Simulation summary

With HSE06, we obtain for a C interstitial defect (C_i) in AlN (aluminum nitride) (lowest-energy structure taken separately for each charge) (remark: the spin is unsure; not checked against measurements) a relaxation volume (charge 0) of 13.1 Å³, a slope of the formation energy with tensile biaxial strain in the (001) plane (charge 0) of -243 meV/%, a slope of the formation energy with tensile strain under uniaxial stress along [100] (charge 0, minimum over orientations) of -101 meV/% and a slope of the formation energy with tensile strain under uniaxial stress along [100] (charge 0, maximum over orientations) of -56 meV/%.
With r2SCAN ΔSCF on r2SCAN+rVV10 geometries, we obtain for an N atom (in C12H33N4Zr; bonded to 2 C and Zr; one of 3 alike) of reacted Zr(NEtMe)4 (turned into C12H33N4Zr (with H from the slab, on O)) on (0001) surface of α-quartz (SiO2) with 9.7 geminal silanol groups per nm² (adsorbed at a surface density of 0.70 × 10¹⁴ per cm²) (remark: its lab check passed, but had no case like this; other products may be lower) a core-level N 1s binding energy (from the vacuum level of the adsorbate-free surface, calibrated to one measured line) of 402.63 eV.
With r2SCAN+rVV10, we obtain for a free-standing (111) slab of polar orthorhombic (Pca21) HfO2 with 5 cation layers (polar axis c, with 1 × (O²⁻ added on the positive face and O²⁻ taken off on the negative face) per 45 Å² cell) (remark: not checked against measurements) a spacing between cation layers 1 and 2 (counted from the polarization's positive face) of 2.983 Å, a spacing between cation layers 2 and 3 (counted from the polarization's positive face) of 2.873 Å, a spacing between cation layers 3 and 4 (counted from the polarization's positive face) of 2.916 Å and a spacing between cation layers 4 and 5 (counted from the polarization's positive face) of 2.922 Å.
With r2SCAN+rVV10, we obtain for octafluorocyclobutane adsorbed on hydroxylated anatase TiO2(001), with 4.7 terminal OH per nm² (associative (non-dissociative) adsorption at 0.78 nm⁻²) (remark: the real surface's reconstruction is left out) a shortest nonbonded distance from adsorbate F to surface Ti of 3.09 Å.
With ωB97X-D3(BJ), we obtain for the product complex that precedes separation into Si(OH)(OSiH3)3 and CH3OH in the vapor-phase H2O + Si(OCH3)(OSiH3)3 reaction (singlet; second reactant: a molecular model of a methoxy group; surface modeled: silica) an entropy at 298 K and 1 bar relative to the separated reactants of -140.4 J/(mol K) and a total Hirshfeld charge on the first reactant's atoms of 0.11 e.
With DD-RSH-CAM, we obtain for B on In's site in ZnInGaO4 (R3m) (remark: the carriers may be the host's own; a charge may not be stable; a further charge may be stable) a highest stable charge of 2 e.
With r2SCAN ΔSCF, we obtain for O on N's site next to a vacancy of Si in β-Si3N4 (P63/m) (charge -3, on the N site with 3 Si at 1.73 Å, atom: O with 2 Si at 1.62 to 1.63 Å, part of the defect) (remark: such values missed their lab check) a core-level O 1s binding-energy shift (relative to O on N's site at charge +1) of -3.89 eV, an initial-state part of the O 1s shift (relative to O on N's site at charge +1) of -4.27 eV and a final-state (screening) part of the O 1s shift (relative to O on N's site at charge +1) of 0.38 eV.
Calculations on HfO2 in the tetragonal P42/nmc phase with 6.25% lanthanum and 3.12% tungsten substitution on the cation sublattice (fully relaxed, single Hf29La2WO64 SQS) with LDA (remark: not checked against measurements; the tetragonal cell is distorted, and is tetragonal only on average) yield a shortest edge of the pseudocubic cell of 5.068 Å, a middle edge of the pseudocubic cell of 5.085 Å and a longest edge of the pseudocubic cell of 5.088 Å.